DFT results

[r2SCAN] ordered Ba₀.₅Ca₀.₅ZrO₃ (I4̄2m), in the unit cell of SrCaZr₂O₆: mean distance to the nearest neighbour = 2.183 Å, mean distance from the Ba site to its 8 nearest neighbours = 2.796 Å
[PBE] hexagonal tungsten monocarbide, +3% (0001) biaxial strain, out-of-plane dimension fixed: mean distance to the nearest neighbour = 2.248 Å, shortest distance from C to its first shell of neighbours = 2.248 Å, longest distance from C to its first shell of neighbours = 2.248 Å